First-principles data

With r2SCAN+rVV10, we obtain for polar orthorhombic (Pca21) HfO2 with Y on 12.5% of the cation sites and compensating vacancies on 3.12% of the O sites, with the dopants filling adjacent cation planes in turn, normal to the polar phase's c axis (stress-free, Hf28Y4O62 cell, uniform polarization reversal with the polar and spacer layers swapping roles) (remark: not checked against measurements; a more distorted form of the stress-free polar phase is lower) a ferroelectric switching barrier of 36.6 meV per formula unit, an E_reversed − E_initial (dopants fixed in place) of 20.6 meV per formula unit and a spontaneous polarisation along c, taken as half the switched charge of 43.1 μC/cm2. With r2SCAN+rVV10//rev-vdW-DF2, we obtain for the reaction SiH3CH3* → CH3* + SiH3* on Si-terminated tetragonal MoSi2(112) precovered with 12.1 O per nm² (1.24 nm² cell) (remark: the same calculation in rev-vdW-DF2 missed its lab check on clean surfaces' barriers; the layer has a lower arrangement that the search missed; the surface itself rearranges; may include a further rebuilding of the surface; only an estimate, as no saddle converged; it binds differently on the clean surface) a difference in gas-referenced transition-state energy between the covered and clean surfaces (covered − clean) of -0.50 eV. With r2SCAN+rVV10, we obtain for a free-standing (101) slab of polar orthorhombic (Pca21) HfO₂ with 8 cation layers (polar c axis, coverage of 3 H₂O per 36 Å² on each face) (remark: not checked against measurements; includes the effect of the field from its faces' net charge; it may have no barrier to the lower form; only metastable) a half the slab's total excess 2D stress along the 5.01 Å lattice vector (tensile positive) of -1.18 N/m, an excess in-plane normal force per unit width per face perpendicular to the 5.01 Å cell edge (positive in tension) of -0.41 N/m and a magnitude of the excess shear force per unit length per face along the 5.01 Å cell edge of 0.67 N/m. Calculations on the etch step CH2F2(g) → CH2F (on 1 O and 1 Ti) + F (on 1 Ti) (CH2F2 breaking its C-F bond) on bare TiO₂-terminated tetragonal SrTiO₃(001) (simulation cell with a 1.21 nm² cross-section parallel to the surface) with transition-state theory on rev-vdW-DF2//r2SCAN+rVV10 (remark: not checked against measurements) yield a log10(rate/s⁻¹) per free site, from the gas at 1 Torr and 25 °C of -11.1, a log10(rate/s⁻¹) per free site, from the gas at 1 Torr and 250 °C of -5.9, a log10(rate/s⁻¹) per free site, from the gas at 1 Torr and 600 °C of -2.9, a log10 k_ads→TS (s⁻¹) at 25 °C, adsorbed state as reactant of -7.1, a log10 k_ads→TS (s⁻¹) at 250 °C, adsorbed state as reactant of 1.3 and a log10 k_ads→TS (s⁻¹) at 600 °C, adsorbed state as reactant of 5.8. Calculations on an In atom (bonded to 6 O at 2.04 to 2.25 Å; 2.6 Å from the defect's centre; 2.0 Å into the amorphous InGaZn4O7 from the interface) at interstitial H (charge +1; 2.1 Å into the amorphous InGaZn4O7 from the interface) in a stack of non-crystalline Al₂O₃ layer over a non-crystalline InGaZn₄O₇ underlayer with HSE06 ΔSCF (remark: atoms' shifts narrowly missed their lab check; one small model of the interface) yield an In 3d CLS vs. mean BE inside defect-free a-InGaZn₄O₇ of 0.19 eV. With DD-RSH-CAM, we obtain for interstitial Ni in MgAl2O4 spinel (Fd-3m) (remark: a lower state may be missing; less sure for a partly filled d or f shell; the carriers may be the host's own; a charge may not be stable; the host's gap may be too wide; this method missed its lab check) an E(+4/+3) - E_VBM of 0.46 eV, an E_CBM - E(+4/+3) of 8.78 eV, an E(+3/+2) - E_VBM of 0.75 eV and an E_CBM - E(+3/+2) of 8.48 eV. With DD-r2SCAN, we obtain for a substitutional Sn dopant complexed with a substitutional S dopant in Si (most stable geometry for each charge state) a relaxation volume in charge state +2 with the Fermi level at the valence band maximum of 11.4 Å3, an Ω_rel for q = +2 with E_F at the conduction-band minimum of 6.0 Å3, a change in formation energy per unit tensile biaxial strain in the (001) plane for charge state +2 with the Fermi level at the valence band maximum of -89 meV/%, a strain derivative of the defect formation energy for uniaxial stress along [110] (tensile strain positive), charge state +2, E_F at the VBM, minimum over defect orientations of -43 meV/% and an upper limit over orientations of the formation energy vs. tensile strain slope, uniaxial stress along [110], charge +2, Fermi energy at the valence band edge of -40 meV/%. With HSE06 on r2SCAN+rVV10 geometries, we obtain for Be-doped rock-salt CaO (4 Be replacing Ca in 16 formula units) (one quasi-random realization, no residual stress) (remark: not checked against measurements) a ΔE vs. 0.75 rocksalt CaO + 0.25 wurtzite BeO of 275.4 meV per formula unit. With r²SCAN, we obtain for Co (P63/mmc) (in shear on (11-20) along [0001], other stresses relaxed) (remark: past the first instability in PBEsol) a true shear stress at a shear strain of 11.4% of 6.80 GPa, a true shear stress at a shear strain of 12.2% of 6.51 GPa and a true shear stress at a shear strain of 14% of 5.63 GPa. With r2SCAN+rVV10//rev-vdW-DF2, we obtain for the dissociation of adsorbed N₂O into adsorbed N₂ and O on Cl-precovered Ir(111) (7.8 Cl atoms per nm²) (1.03 nm² of surface per periodic cell) (remark: the same calculation in rev-vdW-DF2 missed its lab check on clean surfaces' barriers; the layer rearranges into a higher form than its reference, and a lower one may exist; the search may have missed a lower arrangement of the layer; it binds differently on the clean surface) a difference in gas-referenced transition-state energy between the covered and clean surfaces (covered − clean) of 0.92 eV. With PBEsol ΔSCF on r2SCAN+rVV10 geometries, we obtain for a surface Sn atom (bonded to 6 O, and to Zn of the adsorbate; 2.1 Å below the adsorbate-free surface's top heavy atom) beside the adsorbed product of the step O-H* + O-ZnEt* → (O)2Zn* + C2H6 (earlier: ZnEt2 binds at O-H and loses Et as C2H6) on rutile SnO₂(110) bearing terminal and bridging OH at 4.7 and 4.7 nm⁻² respectively (adsorbate coverage of 0.78 per nm²) (remark: its lab check passed, but had no case like this; the product may have lower forms) a binding energy offset of the tin 3d5/2 photoemission peak from the substrate's own peak of -0.13 eV. With LAK on r2SCAN geometries, we obtain for an O atom (bonded to 2 In, 1 Ga and 1 Zn; 2.89 Å from the defect) at an O vacancy with one H 2.8 Å away (charge -1; as H on metal; the missing O was bonded to 2 Ga and 2 Zn; the metals nearest to the vacant site are Ga at 1.5 Å, Ga at 1.6 Å, Zn at 2.5 Å, Zn at 2.8 Å and Ga at 3.6 Å) in low-density a-InGaZnO₄ (ρ = 5.24 g/cm³) (remark: such values missed their lab check; a learned potential made the glass; metals trap two of the electrons, and in HSE06 such forms are almost never as stable as charge +1) a ¹⁷O NMR quadrupolar coupling parameter C_Q of -1.91 MHz. Calculations on an interstitial H atom complexed with a B vacancy in c-BN (charge +1, spin 3/2, about C3v symmetry, nucleus: N with 4 B at 1.57 Å, 2.41 Å from the atom with the most spin, mean of 3 alike) with HSE06 (remark: a state with opposed spins is lower; not HSE06's ground state) yield a ¹⁴N isotropic hyperfine coupling constant of 2.62 MHz, a dipolar hyperfine coupling T of ¹⁴N (A∥ = A_iso + 2T) of 1.32 MHz, a quadrupolar coupling constant C_Q for nitrogen-14 of 0.48 MHz, a nuclear quadrupole coupling asymmetry η of 0.12, a Voronoi spin population of the atom of 0.060 electrons and a s-orbital spin population in the atom's PAW sphere of 0.004 electrons. Calculations on an α-In₂Se₃-structured Ga₂O₃ single layer (in a form with sixfold metals and the middle anion off-centre, on the polar form's lattice) with r²SCAN (remark: not checked against measurements) yield a ΔE relative to the polar phase of 111.68 meV per 5-atom cell. With PBE0-D3(BJ)//ωB97X-D3(BJ), we obtain for the gas-phase dissociative electron attachment e⁻ + Ti(OMe)4(AsH3) → Ti(OMe)3(AsH3) + OCH3⁻ (remark: not checked against measurements) a thermodynamic energy threshold E_thr at 0 K of 2.54 eV. With LC-ωPBE, we obtain for the •Ge≡Ge3 defect near the GeO₂/Ge(001) interface (1.5 Å into the Ge from interface 2, total charge 0, reaction: Ge• + NH3 → Ge-NH2 + H) (remark: one path at one site in one model; the bonds that change differ from those named; the released atom ends up bonded, not free; an end point may not be fully relaxed; may include a change elsewhere in the stack; not checked against measurements) an activation energy of the forward reaction of 0.94 eV, an E_TS − E_FS of 1.52 eV and a reaction energy ΔE_r (E_FS − E_IS) of -0.58 eV.